Calculated properties

Q: What does BEEF-vdW give for ZrPdSi (space group Pnma)?
A: The calculated band-gap energy is 0.0 eV.

Measurements on Se (hexagonal, P3121) find a band gap of 1.75 eV (approximate value, optical).
Task: estimate the HSE06 hybrid DFT result for Se (space group Pm-3m).
Answer: calculated band-gap energy 0.0 eV